Computed values

Crystal  Space group  Theory  Cell volume per atom [Å^3/atom]
Ga$_4$AlP$_4$As  Cm  PET-OMat-S+D3(BJ) (machine-learned potential)  20.7